Formula; System; Theory; Remark; Result
unsupported (1̄11) nanosheet comprising 6 cationic layers of m-Hf₀.₅Zr₀.₅O₂ (P21/c); Hf and Zr in alternate planes, 2×1 cell, bare, doped with 2 Y for Hf and 1 O vacancy per 88 Å² cell, dopants in the outermost cation layer; r2SCAN+rVV10; not checked against measurements; "solution energy relative to bixbyite Y₂O₃ and monoclinic HfO₂ -0.437 eV per Y; doping-induced shift of the dopant-side vacuum level relative to the far-side vacuum level -0.53 eV"
isolated AlN(0001) slab of 7 cation planes built from the P6_3mc wurtzite phase; 2×2 cell (33 Å²), OH⁻ on the +P face and H⁺ on the −P face, 3 each, 1 Y-for-Al substitution(s) in the outermost cation layer at the −P surface; r2SCAN on r2SCAN+rVV10 geometries; "not checked against measurements; includes a lasting rearrangement of the host"; solution energy (taking up rock-salt YN and giving off wurtzite AlN) 2.545 eV per Y